DFT results

crystal, symmetry, system, functional, M_tot(with vacancy) − M_tot(pristine) [μB]
K2AuBi, "Cmcm, orthorhombic", neutral bismuth-site vacancy, r2SCAN+rVV10, 0.85
Cd3SiO5, "P4/nmm, tetragonal", neutral oxygen-site vacancy, DFT-r2SCAN, 0.00
PtGaSn, "F-43m, cubic", neutral tin-site vacancy, DFT-r2SCAN, 0.00
AgCu2SbSe4, "I-42m, tetragonal", neutral copper-site vacancy, DFT-r2SCAN, 0.00